Formula & Space group & Case & Theory & Remark & Principal ²⁹Si hyperfine value (smallest in size) [MHz] & Principal ²⁹Si hyperfine value (middle in size) [MHz] & Principal ²⁹Si hyperfine value (largest in size) [MHz] \\
\hline
alpha-quartz SiO2 & P3221 & vacancy of Si next to interstitial H, charge +1, spin 1, about C1 symmetry, nucleus: Si with 4 O at 1.61 to 1.70 Å, 3.7 Å from the atom with the most spin & HSE06 & the isotropic part lacks core polarization & 0.10 & 0.12 & -0.68 \\
elemental silicon-I & - & Zn–Sb defect pair (Zn_Si–Sb_Si), charge 0, spin 1/2, about Cs symmetry, nucleus: Si with 4 Si at 2.35 to 2.36 Å, 3.79 Å from the atom with the most spin, mean of 2 alike, the higher in isotropic coupling's size of 2 such & HSE06 & probably depends on the cell's size; the isotropic part lacks core polarization & -3.30 & -3.44 & -12.0 \\
4H-carborundum & - & Cr-for-Si substitution (Cr_Si), 4H polytype, charge 0, spin 1, on the quasi-cubic site of Si, about C3v symmetry, nucleus: Si with 4 C at 1.88 to 1.89 Å, 5.07 Å from the atom with the most spin & HSE06 & the isotropic part lacks core polarization & 0.87 & 1.12 & 1.12 \\
beta-Si3N4 & P63/m & Mn on Si's site, charge 0, spin 3/2, about Cs symmetry, nucleus: Si with 4 N at 1.72 to 1.73 Å, 3.03 Å from the atom with the most spin & HSE06 & the isotropic part lacks core polarization & -2.32 & -2.81 & -4.70 \\